First-principles data

| crystal | space group | case | theory | result |
|---|---|---|---|---|
| orthorhombic TaNb₅As₂P₄ | No. 44 | +0.5% strain applied along the [001] axis | PBEsol | longest distance from Ta to its first shell of neighbours 2.543 Å; mean transverse strain -0.131 % |
| orthorhombic TaNbB₂ | No. 38 | +3% strain applied along the [100] axis | PBEsol | longest distance from Ta to its first shell of neighbours 2.535 Å; mean transverse strain -0.652 % |
| Zr3Ta3Mo2Si4 | Amm2 | - | r²SCAN | longest distance from Ta to its first shell of neighbours 3.357 Å |
| Ta5Nb | P2/m | -1.2% uniaxial strain along [001] | PBEsol | longest distance from Ta to its first shell of neighbours 3.307 Å; mean transverse strain 0.417 % |
| LaTaN2O | Fmmm | - | r²SCAN | longest distance from Ta to its first shell of neighbours 2.068 Å |
| monoclinic TaW₆Mo | No. 10 | -1% isotropic strain within the (001) plane | PBEsol | longest distance from Ta to its first shell of neighbours 2.799 Å; strain normal to the (001) plane 0.969 % |
| Ta2O5 | Cmmm | - | LDA | longest distance from Ta to its first shell of neighbours 2.179 Å |
| Na2TaNbO6 | Amm2 | - | PBE | longest distance from Ta to its first shell of neighbours 2.076 Å |
| triclinic NiTa₂O₆ | No. 2 | -2% isotropic strain within the (001) plane | PBEsol | longest distance from Ta to its first shell of neighbours 2.308 Å; strain normal to the (001) plane 1.676 % |
| orthorhombic Ta₃NbS₈ | No. 25 | +1% isotropic strain within the (010) plane | PBE+D3(BJ) | longest distance from Ta to its first shell of neighbours 2.483 Å; strain normal to the (010) plane -0.396 % |
| monoclinic Ta₂MoC₃ | No. 12 | +1.5% strain applied along the [001] axis | r²SCAN | longest distance from Ta to its first shell of neighbours 2.262 Å; mean transverse strain -0.378 % |
| orthorhombic TaW₂ | No. 69 | -0.75% strain applied along the [010] axis | PBE | longest distance from Ta to its first shell of neighbours 2.816 Å; mean transverse strain 0.250 % |
| monoclinic TaPtSe₄ | No. 12 | at 3 GPa | PBE+D3(BJ) | longest distance from Ta to its first shell of neighbours 2.581 Å; change in volume -5.984 % |
| Ta3NbO10 | Pmm2 | +1.5% uniaxial strain along [001] | r²SCAN | longest distance from Ta to its first shell of neighbours 2.340 Å; mean transverse strain -0.498 % |
| monoclinic TaNb₃AsP₃ | No. 8 | +3% isotropic strain within the (001) plane | PBEsol | longest distance from Ta to its first shell of neighbours 2.623 Å; strain normal to the (001) plane -2.328 % |
| orthorhombic TaNbAsP | No. 44 | +0.5% isotropic strain within the (100) plane | PBE | longest distance from Ta to its first shell of neighbours 2.637 Å; strain normal to the (100) plane -0.417 % |